DFT results

Ir_Ga in gallium arsenide (GaAs) (neutral, defect concentration 1 × 10²⁰ cm⁻³) was studied in PBEsol (partly with r²SCAN force constants) + T-matrix and Boltzmann transport (remark: the same calculation in r2SCAN missed its lab check; rough, as its electronic state depends on the k-points; the force constants are rough; sensitive to a small gap between the defect's levels), where its reduction in lattice thermal conductivity at 300 K equals 62 % and its defect-induced thermal resistivity at 300 K equals 46 m K/kW.
Within PBEsol (partly with r²SCAN force constants) + T-matrix and Boltzmann transport, H_Se in zinc selenide (ZnSe) (charge state +1, off-center H, free-carrier scattering neglected, defect concentration 1×10²⁰ cm⁻³) (remark: the same calculation in r2SCAN missed its lab check on dopants that give free carriers; the defect's scattering is probably a little low) is found to have a reduction in lattice thermal conductivity at 300 K of 49 % and a defect-induced thermal resistivity at 300 K of 53 m K/kW.
Within HSE06 (partly with r²SCAN force constants) + T-matrix and Boltzmann transport, Y on In's site in bixbyite In2O3 (Ia-3) (C2-symmetric In site, charge +2, no free-carrier scattering, 1e20 defects/cm³) (remark: the same calculation in r2SCAN missed its lab check on dopants that give free carriers; the defect's scattering is probably a little low) is found to have a reduction in lattice thermal conductivity at 300 K of 13 % and a defect-induced thermal resistivity at 300 K of 12 m K/kW.
Cr on Hf's site in monoclinic HfO2 (P21/c) (charge -1, 3 unpaired electrons, no free-carrier scattering, 1e20 defects/cm³, averaged over directions) was studied in r²SCAN + T-matrix and Boltzmann transport (remark: this method missed its lab check on dopants that give free carriers; the defect's scattering is probably a little low; leaves out scattering by the defect's spin or reorientation; the host's anharmonic force constants fit less well than usual), where its reduction in lattice thermal conductivity at 300 K equals 9.2 % and its defect-induced thermal resistivity at 300 K equals 7.8 m K/kW.